Computed values

crystal & system & method & remark & shortest Cl-Al distance (adsorbate Cl, surface Al) [angstrom] & maximum Al-C bond length within the adsorbate [angstrom] & intra-adsorbate Al–Cl bond length [angstrom] \\
\hline
Al(CH3)2Cl adsorbed on Al-terminated Al3Ti(110) precovered with 6.4 I per nm² & 1.4 nm² cell & rev-vdW-DF2 & the surface itself rearranges; the layer rearranges into a lower form than its reference; an adsorbed state may be short-lived & 2.33 & 1.96 & 2.37 \\